Simulation summary

We ran DFT (r2SCAN) on a neutral Mn vacancy (next to 2 Al, 6 Ga and 4 Mn) in Mn3Ga2Al (Cmmm) (36-atom cell) and found that its electronic DOS in a window of about ±0.4 eV centered on the Fermi energy is 0.481 states/eV per atom, its spin polarization around the Fermi energy is -24.51 %, its net spin magnetic moment per cell is 48.6 μ_B and its highest spin moment of any atom is 3.472 μ_B.
We ran MACE-MPA-0 (machine-learned potential) on the neutral point defect Va_O (site 2 of 2) in Y3LaO6 (R3, #146) (30-atom supercell, referenced to the pure elements) and found that its formation enthalpy is 6.46 eV.
When SrZnIn2Sn (I4mm) is calculated with hybrid DFT (HSE06) (remark: doubtful: it includes the strain energy of another functional's geometry), the formation energy per atom is -0.35 eV/atom.
When the neutral point defect Cd_Zn in ZnCdMg4O6 (C2/m, #12) (48-atom supercell, referenced to the pure elements) is calculated with BLYP (remark: doubtful: it includes the strain energy of another functional's geometry), the formation enthalpy is 1.29 eV.